According to DFT-PBEsol, monoclinic PdRbKO₂ (C2/m, No. 12) has a heat of formation of -1.04 eV atom⁻¹.
At the PET-OMat-S+D3(BJ) (machine-learned potential) level, rhombohedral Al₄InPAs₄ (R3m, No. 160) (+3% biaxial strain in the (0001) plane) shows an E(ε) − E(0) of 18.62 meV/atom and a half-trace of the in-plane stress tensor (compression negative) of 4.102 GPa.